glassy S-Ge (40 at.% Ge, balance S)
functional: r2SCAN+rVV10
remark: a learned potential made the glass; this method failed its lab check; its conductivities tend to be low
Allen-Feldman thermal conductivity (600 K): 0.251 W/(m K)

glassy Ge0.5Sb0.05Te0.18Se0.27
functional: r2SCAN+rVV10
remark: a learned potential made the glass; this method failed its lab check; its conductivities tend to be low
Allen-Feldman thermal conductivity (100 K): 0.166 W/(m K)
Allen-Feldman thermal conductivity (150 K): 0.176 W/(m K)
Allen-Feldman thermal conductivity (200 K): 0.180 W/(m K)
Allen-Feldman thermal conductivity (250 K): 0.182 W/(m K)
Allen-Feldman thermal conductivity (400 K): 0.185 W/(m K)
Allen-Feldman thermal conductivity (500 K): 0.185 W/(m K)

amorphous Si93Mg7 oxynitride with 40% N
functional: r2SCAN+rVV10
remark: a learned potential made the glass; this method failed its lab check; its conductivities tend to be low
Allen-Feldman thermal conductivity (100 K): 0.447 W/(m K)
Allen-Feldman thermal conductivity (150 K): 0.674 W/(m K)
Allen-Feldman thermal conductivity (200 K): 0.839 W/(m K)
Allen-Feldman thermal conductivity (250 K): 0.962 W/(m K)
Allen-Feldman thermal conductivity (400 K): 1.18 W/(m K)
Allen-Feldman thermal conductivity (500 K): 1.26 W/(m K)

glassy Ta0.89La0.11O2.39
functional: r2SCAN+rVV10
remark: a learned potential made the glass; this method failed its lab check; its conductivities tend to be low
Allen-Feldman thermal conductivity (600 K): 0.751 W/(m K)

amorphous C46N30Si24 at 2.791 g/cm³
functional: r2SCAN+rVV10
remark: a learned potential made the glass; this method failed its lab check; its conductivities tend to be low
Allen-Feldman thermal conductivity (100 K): 0.468 W/(m K)
Allen-Feldman thermal conductivity (150 K): 0.797 W/(m K)
Allen-Feldman thermal conductivity (200 K): 1.07 W/(m K)
Allen-Feldman thermal conductivity (250 K): 1.28 W/(m K)
Allen-Feldman thermal conductivity (400 K): 1.68 W/(m K)
Allen-Feldman thermal conductivity (500 K): 1.82 W/(m K)

glassy Ge0.39Si0.17Se0.44
functional: r2SCAN+rVV10
remark: a learned potential made the glass; this method failed its lab check; its conductivities tend to be low
Allen-Feldman thermal conductivity (600 K): 0.206 W/(m K)

amorphous Si46Te54
functional: r2SCAN+rVV10
remark: a learned potential made the glass; this method failed its lab check; its conductivities tend to be low
Allen-Feldman thermal conductivity (600 K): 0.143 W/(m K)

glassy Ge0.35Se0.65
functional: r2SCAN+rVV10
remark: a learned potential made the glass; this method failed its lab check; its conductivities tend to be low
Allen-Feldman thermal conductivity (100 K): 0.137 W/(m K)
Allen-Feldman thermal conductivity (150 K): 0.148 W/(m K)
Allen-Feldman thermal conductivity (200 K): 0.153 W/(m K)
Allen-Feldman thermal conductivity (250 K): 0.156 W/(m K)
Allen-Feldman thermal conductivity (400 K): 0.159 W/(m K)
Allen-Feldman thermal conductivity (500 K): 0.160 W/(m K)

amorphous Sb28Ge23P14Te35
functional: r2SCAN+rVV10
remark: a learned potential made the glass; this method failed its lab check; its conductivities tend to be low
Allen-Feldman thermal conductivity (100 K): 0.153 W/(m K)
Allen-Feldman thermal conductivity (150 K): 0.160 W/(m K)
Allen-Feldman thermal conductivity (200 K): 0.162 W/(m K)
Allen-Feldman thermal conductivity (250 K): 0.164 W/(m K)
Allen-Feldman thermal conductivity (400 K): 0.165 W/(m K)
Allen-Feldman thermal conductivity (500 K): 0.166 W/(m K)

amorphous Si oxynitride with 76% N
functional: r2SCAN+rVV10
remark: a learned potential made the glass; this method failed its lab check; its conductivities tend to be low
Allen-Feldman thermal conductivity (100 K): 0.484 W/(m K)
Allen-Feldman thermal conductivity (150 K): 0.787 W/(m K)
Allen-Feldman thermal conductivity (200 K): 1.02 W/(m K)
Allen-Feldman thermal conductivity (250 K): 1.21 W/(m K)
Allen-Feldman thermal conductivity (400 K): 1.53 W/(m K)
Allen-Feldman thermal conductivity (500 K): 1.64 W/(m K)

glassy Si0.63Ge0.27Na0.1O1.85
functional: r2SCAN+rVV10
remark: a learned potential made the glass; this method failed its lab check; its conductivities tend to be low
Allen-Feldman thermal conductivity (100 K): 0.407 W/(m K)
Allen-Feldman thermal conductivity (150 K): 0.538 W/(m K)
Allen-Feldman thermal conductivity (200 K): 0.622 W/(m K)
Allen-Feldman thermal conductivity (250 K): 0.680 W/(m K)
Allen-Feldman thermal conductivity (400 K): 0.784 W/(m K)
Allen-Feldman thermal conductivity (500 K): 0.822 W/(m K)

amorphous Ge29Si24Te31Se16
functional: r2SCAN+rVV10
remark: a learned potential made the glass; this method failed its lab check; its conductivities tend to be low
Allen-Feldman thermal conductivity (100 K): 0.147 W/(m K)
Allen-Feldman thermal conductivity (150 K): 0.156 W/(m K)
Allen-Feldman thermal conductivity (200 K): 0.160 W/(m K)
Allen-Feldman thermal conductivity (250 K): 0.162 W/(m K)
Allen-Feldman thermal conductivity (400 K): 0.165 W/(m K)
Allen-Feldman thermal conductivity (500 K): 0.165 W/(m K)

glassy Al2O3–P2O5 (62.5 mol% Al2O3, 37.5 mol% P2O5)
functional: r2SCAN+rVV10
remark: a learned potential made the glass; this method failed its lab check; its conductivities tend to be low
Allen-Feldman thermal conductivity (600 K): 1.11 W/(m K)

amorphous Zn63Sn26In11 oxide
functional: r2SCAN+rVV10
remark: a learned potential made the glass; this method failed its lab check; its conductivities tend to be low
Allen-Feldman thermal conductivity (100 K): 0.462 W/(m K)
Allen-Feldman thermal conductivity (150 K): 0.598 W/(m K)
Allen-Feldman thermal conductivity (200 K): 0.690 W/(m K)
Allen-Feldman thermal conductivity (250 K): 0.752 W/(m K)
Allen-Feldman thermal conductivity (400 K): 0.846 W/(m K)
Allen-Feldman thermal conductivity (500 K): 0.874 W/(m K)

glassy Ge0.31As0.25Sb0.13Te0.31
functional: r2SCAN+rVV10
remark: a learned potential made the glass; this method failed its lab check; its conductivities tend to be low
Allen-Feldman thermal conductivity (100 K): 0.149 W/(m K)
Allen-Feldman thermal conductivity (150 K): 0.157 W/(m K)
Allen-Feldman thermal conductivity (200 K): 0.160 W/(m K)
Allen-Feldman thermal conductivity (250 K): 0.162 W/(m K)
Allen-Feldman thermal conductivity (400 K): 0.163 W/(m K)
Allen-Feldman thermal conductivity (500 K): 0.164 W/(m K)

amorphous In19Sb19Ge13Se49
functional: r2SCAN+rVV10
remark: a learned potential made the glass; this method failed its lab check; its conductivities tend to be low
Allen-Feldman thermal conductivity (600 K): 0.184 W/(m K)

glassy La0.53Ti0.47O1.73
functional: r2SCAN+rVV10
remark: a learned potential made the glass; this method failed its lab check; its conductivities tend to be low
Allen-Feldman thermal conductivity (100 K): 0.398 W/(m K)
Allen-Feldman thermal conductivity (150 K): 0.547 W/(m K)
Allen-Feldman thermal conductivity (200 K): 0.656 W/(m K)
Allen-Feldman thermal conductivity (250 K): 0.733 W/(m K)
Allen-Feldman thermal conductivity (400 K): 0.857 W/(m K)
Allen-Feldman thermal conductivity (500 K): 0.895 W/(m K)

glassy Ge0.26Sb0.3Se0.44
functional: r2SCAN+rVV10
remark: a learned potential made the glass; this method failed its lab check; its conductivities tend to be low
Allen-Feldman thermal conductivity (600 K): 0.166 W/(m K)

glassy Ta0.74Te0.26O2.37
functional: r2SCAN+rVV10
remark: a learned potential made the glass; this method failed its lab check; its conductivities tend to be low
Allen-Feldman thermal conductivity (100 K): 0.320 W/(m K)
Allen-Feldman thermal conductivity (150 K): 0.425 W/(m K)
Allen-Feldman thermal conductivity (200 K): 0.500 W/(m K)
Allen-Feldman thermal conductivity (250 K): 0.555 W/(m K)
Allen-Feldman thermal conductivity (400 K): 0.650 W/(m K)
Allen-Feldman thermal conductivity (500 K): 0.681 W/(m K)

amorphous Ge30Se61Te9
functional: r2SCAN+rVV10
remark: a learned potential made the glass; this method failed its lab check; its conductivities tend to be low
Allen-Feldman thermal conductivity (100 K): 0.127 W/(m K)
Allen-Feldman thermal conductivity (150 K): 0.135 W/(m K)
Allen-Feldman thermal conductivity (200 K): 0.139 W/(m K)
Allen-Feldman thermal conductivity (250 K): 0.141 W/(m K)
Allen-Feldman thermal conductivity (400 K): 0.144 W/(m K)
Allen-Feldman thermal conductivity (500 K): 0.145 W/(m K)

glassy Sn0.5Ge0.3W0.2O2.2
functional: r2SCAN+rVV10
remark: a learned potential made the glass; this method failed its lab check; its conductivities tend to be low
Allen-Feldman thermal conductivity (600 K): 0.626 W/(m K)

glassy Zr0.39Ti0.35Si0.26O2
functional: r2SCAN+rVV10
remark: a learned potential made the glass; this method failed its lab check; its conductivities tend to be low
Allen-Feldman thermal conductivity (600 K): 1.12 W/(m K)

glassy Si0.69Ba0.25Al0.06O1.72
functional: r2SCAN+rVV10
remark: a learned potential made the glass; this method failed its lab check; its conductivities tend to be low
Allen-Feldman thermal conductivity (100 K): 0.319 W/(m K)
Allen-Feldman thermal conductivity (150 K): 0.424 W/(m K)
Allen-Feldman thermal conductivity (200 K): 0.498 W/(m K)
Allen-Feldman thermal conductivity (250 K): 0.553 W/(m K)
Allen-Feldman thermal conductivity (400 K): 0.655 W/(m K)
Allen-Feldman thermal conductivity (500 K): 0.692 W/(m K)

glassy Ti0.69Nb0.2Si0.06La0.05O2.08
functional: r2SCAN+rVV10
remark: a learned potential made the glass; this method failed its lab check; its conductivities tend to be low
Allen-Feldman thermal conductivity (100 K): 0.461 W/(m K)
Allen-Feldman thermal conductivity (150 K): 0.666 W/(m K)
Allen-Feldman thermal conductivity (200 K): 0.816 W/(m K)
Allen-Feldman thermal conductivity (250 K): 0.924 W/(m K)
Allen-Feldman thermal conductivity (400 K): 1.10 W/(m K)
Allen-Feldman thermal conductivity (500 K): 1.16 W/(m K)